Calculated properties

MnNi2Al4 [R-3m], neutral point defect V_{Mn}, relative to the pure elements, supercell of 28 atoms
functional: LDA
remark: doubtful: it includes the strain energy of another functional's geometry
defect formation energy: 0.10 eV

ordered Sc1.5Al0.5N [P6_3/mmc], neutral point defect V_{Al}, relative to the pure elements, supercell of 48 atoms
functional: r2SCAN+D3(BJ)-ATM
defect formation energy: 2.29 eV

Sc9HfAl2 [P4/mmm], neutral point defect V_{Sc} (site 4 of 4), relative to the pure elements, supercell of 24 atoms
functional: PBEsol
defect formation energy: 1.96 eV

Fe7Ni [R-3m], neutral point defect V_{Fe} (site 2 of 4), 32-atom host supercell, Fe-rich regime
functional: r2SCAN+rVV10
remark: doubtful: it includes the strain energy of another functional's geometry
defect formation energy: 1.72 eV

Cs2Cd2SPo2 [C2/m], neutral point defect V_{Cd}, relative to the pure elements, supercell of 28 atoms
functional: r2SCAN
defect formation energy: 2.83 eV

Ni2Cu3Al3 [P-62m], neutral point defect V_{Cu}, relative to the pure elements, supercell of 24 atoms
functional: PBEsol
defect formation energy: 1.09 eV

Fe4CoAl [P4/mmm], neutral Fe-on-Al antisite, 24-atom cell, from the pure elements
functional: optPBE-vdW
remark: doubtful: it includes the strain energy of another functional's geometry
defect formation energy: 0.58 eV

RuCoPbO6 [P312], neutral point defect V_{O}, relative to the pure elements, supercell of 27 atoms
functional: WC
remark: doubtful: it includes the strain energy of another functional's geometry
defect formation energy: 2.69 eV